DFT results

GGA-PBE predicts that 3C-SiC (F-43m) has a calculated band gap of 1.43 eV. Experimentally, it has a band gap of 2.2 eV (β (cubic, diamond-type)). HSE06@PBE predicts that KLiNb2O6 (R3) has a calculated band gap of 4.57 eV. r2SCAN+D3(BJ) predicts that Al3As2Sb (P3m1) (+0.5% biaxial strain in the (0001) plane) has a calculated band gap of 0.79 eV. GGA-PBE predicts that ordered NbW0.5Mo0.5 (Cmm2) (uniaxial strain ∥ [100]: -0.8%) has a calculated band gap of 0.00 eV.